First-principles data

r²SCAN gives cubic V2SiO4 in Fd-3m, #227 a formation energy from the elements of -2.62 eV/atom.
r2SCAN+rVV10 predicts that the (110) surface of CoMn2Br6 in Pnnm has a γ_surf of 0.25 J m-2.
r²SCAN gives orthorhombic MnGe2 in Pmmm, #47 a volume of 16.5 Å³ per atom.
r2SCAN+rVV10 predicts that the (111) surface of Cs10Rb2TiPb5Sn3S4 in P21/m (remark: perhaps lowered by a distortion) has a γ_surf of 0.23 J m-2.